First-principles data

crystal	space group	system	method	remark	result
GaN	-	defect pair of a Li interstitial and Ga-site Mn, charge +1, spin 2, about C1 symmetry, nucleus: Li with 3 N at 1.93 to 1.97 Å, 5 Ga at 2.33 to 2.44 Å and 1 Mn at 2.35 Å, part of the defect, 2.35 Å from the atom with the most spin	r2SCAN on HSE06 geometries	-	isotropic HFCC of ⁷Li 1.21 MHz; ⁷Li dipolar hyperfine coupling T (A∥ = a_iso + 2T) 2.32 MHz; ⁷Li quadrupole coupling constant (QCC) -0.17 MHz; Voronoi spin population of the atom 0.025 electrons
beta-Ga2O3	-	defect pair of Ga-site Li and Ga-site Al, charge +1, spin 3/2, on the Ga site with 4 O at a mean 1.84 Å and the Ga site with 6 O at a mean 2.00 Å, about C1 symmetry, nucleus: Li with 4 O at 1.82 to 1.94 Å, part of the defect, 1.94 Å from the atom with the most spin	PBEsol on HSE06 geometries	the ground state is unsure	isotropic HFCC of ⁷Li -2.50 MHz; ⁷Li dipolar hyperfine coupling T (A∥ = a_iso + 2T) -0.50 MHz; ⁷Li quadrupole coupling constant (QCC) 0.15 MHz; Voronoi spin population of the atom -0.008 electrons
OZn	-	defect pair of a missing Zn atom and Zn-site Li, charge -1, spin 1, about C1 symmetry, nucleus: Li with 4 O at 1.92 to 1.99 Å, part of the defect, 1.99 Å from the atom with the most spin	r2SCAN on HSE06 geometries	-	isotropic HFCC of ⁷Li -1.71 MHz; ⁷Li dipolar hyperfine coupling T (A∥ = a_iso + 2T) 1.25 MHz; ⁷Li quadrupole coupling constant (QCC) -0.12 MHz; Voronoi spin population of the atom -0.004 electrons
GaInO4Zn	P2/m	defect pair of a Zn antisite on the Ga site and Zn-site Li, Ga and Zn ordered in rows, charge -1, spin 1/2, about C1 symmetry, nucleus: Li with 4 O at 1.95 to 1.99 Å, part of the defect, 1.95 Å from the atom with the most spin	DFT-HSE06	-	isotropic HFCC of ⁷Li -3.56 MHz; ⁷Li dipolar hyperfine coupling T (A∥ = a_iso + 2T) 2.95 MHz; ⁷Li quadrupole coupling constant (QCC) -0.07 MHz; Voronoi spin population of the atom -0.005 electrons; p contribution to the site's PAW-sphere spin magnetisation -0.001 electrons